| Formula | Space group | Case | Method | Remark | Result |
|---|---|---|---|---|---|
| HfB$_2$ | P6/mmm, no. 191 | interstitial Rh (Rh$_\text{i}$) diffusion | optB86b-vdW on r²SCAN geometries | not checked against measurements; may not be converged with the cell's size | highest saddle-point energy along the Rh diffusion path relative to bulk Rh 11.04 eV |
| NH$_2$(ad) on an Ir(211) slab preloaded with 1.6 C5H4Et groups per nm² | - | supercell area of 1.82 nm² | RPBE//rev-vdW-DF2 | the same calculation in rev-vdW-DF2 missed its lab check on clean surfaces; the clean surface's cell may differ in width | change in adsorption energy relative to the clean surface (positive = weaker binding) 0.22 eV |
| unsaturated bond on a Ga atom bonded to three As atoms, close to the interface of Al$_2$O$_3$ on In$_{0.5}$Ga$_{0.5}$As(110) | - | 1.2 Å into the In0.5Ga0.5As from interface 1, the upper (110) face of In0.5Ga0.5As against Al2O3, total charge 0, reaction: Ga• + NH3 → Ga-NH2 + H | RPBE | one path at one site in one model; the released atom ends up bonded, not free; not checked against measurements | activation energy of the forward reaction 1.02 eV |
| clean Al(111) | - | surface Al atom (bonded to 8 Al, and to C of the adsorbate; 0.2 Å above the adsorbate-free surface's top heavy atom; one of 2 alike) beside the adsorbed product of the step Me* → CH2* + H* (earlier: Me is adsorbed alone), adsorption density 0.91 nm⁻² | r²SCAN ΔSCF on r²SCAN+rVV10 geometries | its lab check passed, but had no case like this; the product may have lower forms | Al 2p3/2 BE (vs. E$_F$, one-point calibration to experiment) 72.66 eV; aluminum 2p3/2 core-electron binding energy shift (ΔCEBE) from the same level in the substrate 0.01 eV; Al 2p3/2 initial-state shift vs. the substrate line -0.11 eV; final-state contribution to the Al 2p3/2 core-level shift relative to the substrate peak 0.12 eV |
| a Si dangling bond (backed by two Si and one Ge) with added H near the interface of nitrided SiO2 on Si0.75Ge0.25(110) strained to Si | - | 1.0 Å into the Si0.75Ge0.25 from interface 2 | r²SCAN | one site in one model; a lower structure may be missing; the same calculation in HSE06 missed its lab check | energy change upon passivation, with atoms supplied by or released as H$_2$ molecules and the Fermi energy at the center of the Si$_{0.75}$Ge$_{0.25}$ bandgap (negative when exothermic) -1.10 eV |
| a-In$_2$O$_3$ | - | O atom (neighbours In at 2.12 Å (which has 6 O), In at 2.13 Å (5 O), In at 2.17 Å (6 O), In at 2.17 Å (6 O)), pristine structure from quench run 6, 1 eV line broadening, absolute energy scale set by the measured peak of ZnO | r²SCAN with half a core hole | not checked against measurements; a learned potential made the glass | O K-edge absorption cross section at the 1st of 3 peaks 1.26 Mb; O K-edge XANES peak height (absolute cross section, 2nd of 3 peaks) 0.85 Mb; O K-edge NEXAFS cross section at the 3rd of 3 maxima 0.90 Mb |
| product complex of the gas-phase ligand exchange Cu(P(CH3)3)(acac) + AlCl3 → Cu(P(CH3)3)Cl + Al(acac)Cl2 | - | singlet; acac: acetylacetonate | ωB97X-D3(BJ) | - | entropy relative to the separated reactants at 298 K and 1 bar -188.6 J/(mol K); sum of Hirshfeld charges on the atoms of the first reactant 0.45 e |
| non-crystalline In–Ga–Zn oxide with [In]:[Ga]:[Zn] = 2:1:3 | - | O atom (bonded to 1 In and 2 Ga; 3.11 Å from the defect) at an O vacancy (charge +2; the missing O was bonded to 2 Ga and 1 Zn; nearest metals Ga at 1.4 Å, Zn at 2.2 Å, Ga at 2.5 Å, Zn at 2.7 Å and Zn at 2.8 Å) | r²SCAN | such values missed their lab check; a learned potential made the glass; includes a lasting rearrangement of the glass | oxygen-17 quadrupolar coupling C_Q 4.64 MHz; asymmetry parameter η of the electric field gradient tensor 0.34 |
| clean W(110) | - | C atom (in C8H23N4Zr; bonded to 3 H and N; one of 7 alike) of reacted Zr(NMe2)4 (split into C8H23N4Zr (on W) and H (on W)), adsorption density 0.88 nm⁻² | RPBE ΔSCF on r²SCAN+rVV10 geometries | not checked against measurements; other products may be lower | core-level C 1s binding-energy shift (relative to C bonded to 3 H and N in gaseous Zr(NMe2)4, a mean over 8 such atoms, after adding the adsorbate-free surface's work function) -0.71 eV |
| clean Ta(110) | - | ordered monolayer of the alcohol C18H38O (R-OH → RO* + ½ H2, R = octadecyl), Γ = 4.35 molecules nm⁻², 1/cell | rev-vdW-DF2 | this kind of calculation missed its lab check | adlayer thickness from the outermost atom of the uncoated surface to that of the adsorbates, disregarding hydrogen 19.9 Å |
| 4H-SiC | P6$_3$mc, no. 186 | Ga$_\text{Si}$-S$_\text{C}$ complex, 4H polytype, charge 0, spin 1/2, on the hexagonal site of C and the hexagonal site of Si, about C1 symmetry, nucleus: Si with 3 C at 1.83 to 1.84 Å and 1 S at 2.19 Å, with the most spin | r²SCAN on HSE06 geometries | may not be the lowest state of this charge; the cell is far too small for this state; sensitive to the k-mesh | net spin within the atom's Voronoi cell 0.126 electrons |
| wurtzite AlN | P6$_3$mc, no. 186 | Ca$_\text{Al}$-Ca$_\text{Al}$ complex, charge 0, spin 1, about C1 symmetry, nucleus: Al with 4 N at 1.85 to 1.95 Å, 4.93 Å from the atom with the most spin | DD-PBE0 on HSE06 geometries | the isotropic part lacks core polarization | ²⁷Al Fermi contact coupling A$_{iso}$ -10.1 MHz; axial part b of the aluminum-27 hyperfine interaction (A∥ = A$_{iso}$ + 2b) 0.46 MHz |